Crystal  Symmetry  Case  Method  Remark  Electron work function [eV]
CrIr5  P-62m  (10-10) surface, 4.1 Å film  r2SCAN  doubtful  5.19
AlAu2  -  (001) surface slab, thickness: approx. 11 Å  optPBE-vdW  -  4.79